Calculated properties

| Compound | Symmetry | System | Theory | Result |
|---|---|---|---|---|
| SnCuInAg | Pmn21 | applied [100]–[010] shear of +3.6% | DFT (PBEsol) | mean distance to the nearest neighbour 2.689 Å; shortest distance from Sn to its first shell of neighbours 2.710 Å; longest distance from Sn to its first shell of neighbours 3.390 Å |
| enargite-type copper selenophosphate | - | +1% (100) biaxial strain, out-of-plane dimension fixed | r2SCAN meta-GGA | mean distance to the nearest neighbour 2.328 Å; shortest distance from Se to its first shell of neighbours 2.269 Å; longest distance from Se to its first shell of neighbours 2.448 Å |
| NbZr6N7 | R-3m | -1.5% (0001) biaxial strain, out-of-plane dimension fixed | DFT (PBEsol) | mean distance to the nearest neighbour 2.235 Å; shortest distance from Nb to its first shell of neighbours 2.200 Å; longest distance from Nb to its first shell of neighbours 2.200 Å |
| Mg2CaSb2 | P-3m1 | under uniaxial strain of +1% in the [11-20] direction, other dimensions fixed | DFT (PBE) | mean distance to the nearest neighbour 2.955 Å; shortest distance from Ca to its first shell of neighbours 3.279 Å; longest distance from Ca to its first shell of neighbours 3.297 Å |
| GaTe | - | sheet, on the lattice of GaSe | DFT (PBEsol) | mean distance to the nearest neighbour 2.496 Å; height between the outermost atoms 5.247 Å; mean distance from the Te site to its 3 nearest neighbours 2.585 Å |
| YSb (yttrium antimonide) | Fm-3m | same cell size and shape as YAs | DFT (PBEsol) | mean distance to the nearest neighbour 2.875 Å; mean distance from the Sb site to its 6 nearest neighbours 2.875 Å |
| Bi2Al2Au | C2/c | under uniaxial strain of +1% in the [001] direction, other dimensions fixed | DFT (PBEsol) | mean distance to the nearest neighbour 2.698 Å; shortest distance from Al to its first shell of neighbours 2.561 Å; longest distance from Al to its first shell of neighbours 2.605 Å |
| Co9Ag2Cu | Pm | +4.5% shear strain between [100] and [010] | DFT (PBEsol) | mean distance to the nearest neighbour 2.405 Å; shortest distance from Cu to its first shell of neighbours 2.425 Å; longest distance from Cu to its first shell of neighbours 2.814 Å |
| Cd2PCl | R3m | on the lattice of Cd2AsCl | PBE+D3(BJ) | mean distance to the nearest neighbour 2.574 Å; mean distance from the P site to its 4 nearest neighbours 2.546 Å |
| AuAgS | Cmcm | +1.5% (001) biaxial strain, out-of-plane dimension fixed | DFT (PBEsol) | mean distance to the nearest neighbour 2.396 Å; shortest distance from Ag to its first shell of neighbours 2.408 Å; longest distance from Ag to its first shell of neighbours 2.408 Å |
| NiPtSi2 | Pmn21 | +4.5% (010) biaxial strain, out-of-plane dimension fixed | DFT (PBEsol) | mean distance to the nearest neighbour 2.401 Å; shortest distance from Si to its first shell of neighbours 2.385 Å; longest distance from Si to its first shell of neighbours 2.874 Å |
| NiPtGeSi | Pmn21 | under uniaxial strain of +3% in the [010] direction, other dimensions fixed | DFT-LDA | mean distance to the nearest neighbour 2.399 Å; shortest distance from Si to its first shell of neighbours 2.359 Å; longest distance from Si to its first shell of neighbours 2.484 Å |